First-principles data

* amorphous In-Zn oxide (In:Zn = 1:1), O atom (bonded to 3 In and 1 Zn; to 4 In and 1 Zn without the defect; 3.10 Å from the defect) at an O vacancy (charge +2; the missing O was bonded to 4 In; nearest metals In at 1.8 Å, In at 2.3 Å, In at 2.7 Å, In at 2.7 Å and In at 3.4 Å): LAK on r²SCAN geometries (remark: such values missed their lab check; a learned potential made the glass; the structure isn't a minimum in HSE06; includes a lasting rearrangement of the glass) quadrupole coupling C_Q of ¹⁷O 5.01 MHz